First-principles data

rhombohedral CsOsF₆ in R3̄m, no. 166 by hybrid DFT (HSE06) -> density 4.575 g/cm^3, mean distance to the closest neighbouring atom 2.045 angstrom, unit-cell parameter a 8.153 angstrom, cell parameter along the c axis 8.268 angstrom, mean Os-site bond distance (CN = 6) 1.880 angstrom
tetragonal AgHf₂Ti in P4/mmm, no. 123 by MACE-MPA-0 (machine-learned potential) -> shear modulus (VRH average) 41.41 GPa, polycrystalline Young's modulus (Hill) 110.9 GPa, elastic tensor component C11 186.5 GPa, elastic tensor component C12 56.26 GPa, elastic tensor component C13 101.7 GPa, elastic tensor component C33 141.4 GPa
rhombohedral ScGaZnO₄ in R3m, no. 160, +1.5% equibiaxial strain in (0001) by DFT-PBEsol -> frequency of the lowest Γ-point optical mode (negative values denote imaginary frequencies) 103.0 cm⁻¹, mean high-frequency relative permittivity 4.488, long-wavelength refractive index n∞ averaged over polarisation directions 2.118, birefringence (ne − no) -0.026
rhombohedral Sb₂Ga₂AlN₅ in R3m, no. 160 by DFT (r2SCAN) -> density 5.446 g/cm^3, mean distance to the closest neighbouring atom 1.984 angstrom, unit-cell parameter a 3.206 angstrom, cell parameter along the c axis 49.32 angstrom, mean Sb-site bond distance (CN = 4) 2.416 angstrom
CdZnGeO4 in Imma by DFT-PBEsol -> conduction-band effective mass 0.19 m₀
TlGaSSe in P63mc, +1.2% biaxial strain in the (0001) plane by PET-MAD-S 1.6+D3(BJ) (machine-learned potential) (remark: without LO-TO splitting) -> ω_max(Γ) 283 cm⁻¹
monoclinic CaFe₂I₆ in C2/m, no. 12, fixed PbFe₂I₆ cell by BEEF-vdW -> highest spin magnetic moment among all atomic sites 3.416 μB
trigonal Ba₂TiMnSe₆ in P3̄m1, no. 164, +1.5% equibiaxial strain in (0001) by DFT (LDA) (remark: not the ground state) -> magnetic moment per atom 0.28 μ_B/atom